Computed values

Within sX-LDA, a sheet of PtS2 (space group Pbca) (3 layers) is found to have an ionization potential of 6.11 eV. A two-dimensional structure of monoclinic ordered W₀.₂Mo₀.₈SSe (space group Cm, no. 8) (1 layer thick) was studied in HSE06+D3(BJ) (remark: doubtful), where its ionization potential equals 6.02 eV.